Calculated properties

| Crystal | Symmetry | Functional | Result |
|---|---|---|---|
| NiZn4 | I4/m | phonons alone in r2SCAN, at 300 K | r2SCAN electron mean free path at room temperature, including any spin-orbit correction 16.7 nm; ρph(300 K) 7.82 uOhm cm |
| Sc2O | I4_1/amd | PBEsol | magnetization M 0.00 μB per atom |
| Ti4Co7Ge6 | Im-3m | r2SCAN | bulk modulus 174 GPa |
| Th6N5 | C2/m | r2SCAN | formation energy -1.50 eV/atom |